formula & symmetry & case & method & remark & result \\
\hline
V$_{5}$Mo(110) surface & No. 12 & film thickness 11.0 Å & v2-sregTM & - & work function Φ 4.04 eV \\
Ni$_{3}$PtSi$_{8}$ & No. 221 & - & PBEsol & - & bulk modulus B$_{0}$ 156 GPa \\
GeSi$_{4}$O$_{10}$ & No. 8 & F$_{\mathrm{O}}$ (site 3 of 7), 1/20 substitution & r2SCAN+D3(BJ) & - & net spin magnetization integrated over the cell 1 μ_B; maximum atom-resolved spin moment 0.181 μ_B \\
Pt$_{4}$Cu$_{2}$InGa & No. 139 & - & WC & - & electronic DOS in a window of about ±0.4 eV centered on the Fermi energy 0.247 states/eV per atom; ΔE$_{mix}$ vs. P4/mmm Pt$_{2}$CuGa and P4/mmm Pt$_{2}$CuIn 19.19 meV/atom \\
PdZn$_{5}$ & No. 189 & Vac$_{\mathrm{Pd}}^{×}$, supercell of 36 atoms & r2SCAN & - & mean outward relaxation of the nearest neighbours around the defect -0.037 Å; maximum host-atom displacement Δr$_{max}$ 0.052 Å \\
PdAg$_{2}$(001) surface & No. 62 & film thickness 13.6 Å & SevenNet-l3i5 (machine-learned potential) & - & surface formation energy 0.97 J m-2 \\
YSbS$_{3}$ & No. 11 & - & PBEsol & - & CBM effective mass 0.73 m0 \\
FeWO$_{4}$Cl & No. 129 & - & vdW-DF-cx & not the ground state & net spin moment 0.71 μB/atom \\
Mo$_{2}$S$_{2}$SeTe & No. 156 & Vac$_{\mathrm{S}}^{×}$ (site 2 of 2), 24-atom cell, μ$_{i}$ = μ$_{i}$(pure element) & PET-OMat-S+D3(BJ) (machine-learned potential) & - & ΔE$_{f}$ 3.73 eV \\
Na4NpO5 & I4/m & N substituting for O (6-fold site), 1 in 15 & MVS & - & net spin magnetization integrated over the cell 4.003 μ_B; maximum atom-resolved spin moment 1.319 μ_B \\
Ga$_{7}$AlAs$_{7}$Sb & No. 160 & Vac$_{\mathrm{Ga}}^{×}$ (site 4 of 7), 48-atom cell, μ$_{i}$ = μ$_{i}$(pure element) & r2SCAN+rVV10 & doubtful: it includes the strain energy of another functional's geometry & ΔE$_{f}$ 3.68 eV \\
ZrTiSe$_{4}$ & No. 10 & Rh$_{\mathrm{Zr}}$, 1/4 substitution & HSE06+D3(BJ) & - & electronic DOS in a window of about ±0.4 eV centered on the Fermi energy 0.186 states/eV per atom \\